Calculated properties

r2SCAN meta-GGA gives Ta4CoRh (F-43m) (remark: not the ground state; doubtful) a density of states N(E) averaged over approximately E_F ± 0.2 eV of 0.530 states/eV per atom, a G_Hill of 71.22 GPa, an aggregate Young's modulus Y (VRH) of 188.7 GPa, an elastic tensor component C11 of 237.0 GPa, an elastic tensor component C12 of 150.4 GPa and an elastic tensor component C44 of 99.43 GPa. DFT (PBEsol) gives La2Co4SiGeN2 (Amm2) (spin polarisation off) a density of states N(E) averaged over approximately E_F ± 0.4 eV of 0.847 states/eV per atom and a ΔE vs. the FM-initialized calculation of 5.03 meV per Co atom. r2SCAN meta-GGA predicts that Zr3Pt4P4 (I-42m) has a harmonic mean of the directional hole effective masses of 0.291 mₑ, a G_Hill of 40.73 GPa, an aggregate Young's modulus Y (VRH) of 110.5 GPa, an elastic tensor component C11 of 166.3 GPa and an elastic tensor component C12 of 111.5 GPa. GW (G0W0 from PBE) predicts that MgZn3STe3 (Amm2) (ε_[100] = -1%, uniaxial) has a calculated E_gap of 1.3 eV. r2SCAN+rVV10 gives Sn2PtSe6 (P-3m1) (keeping the Sn2PtS6 lattice) a bulk elastic modulus of 79 GPa. TASK gives K2HfBr5I (I4mm) (remark: doubtful) a harmonic mean of the directional hole effective masses of 0.974 mₑ. SevenNet-l3i5 (machine-learned potential) predicts that BiNbO4 (C2/c) has a bulk elastic modulus of 101 GPa. r2SCAN meta-GGA predicts that RePd6Au2 (C2/m) (+1% equibiaxial strain in (010), other strain components zero) has a density of states N(E) averaged over approximately E_F ± 0.2 eV of 1.111 states/eV per atom, a ΔE vs. the undeformed cell of 3.976 meV atom⁻¹ and an average in-plane normal stress (+ tensile, − compressive) of 3.975 GPa. DFT (PBEsol) gives Cd3Y4Fe2 (P2/m) (ferromagnetic (010) planes stacked antiferromagnetically) a density of states N(E) averaged over approximately E_F ± 0.4 eV of 0.954 states/eV per atom and a largest local magnetic moment (spin contribution) of 1.064 μ_B. v2-sregTM gives Sn2Cd3SeTe4 (Cm) an electron band mass of 0.80 mₑ. MACE-MPA-0 (machine-learned potential) gives Mn2Co2Al7 (C2/m) a formation energy per atom of -0.4 eV per atom. HSE06+D3 predicts that fcc Ar (at 8 GPa) has a calculated E_gap of 11.3 eV. Experiment gives Ar (solid, Fm-3m) at ambient pressure a band gap of 14.17 eV (exciton absorption spectrum).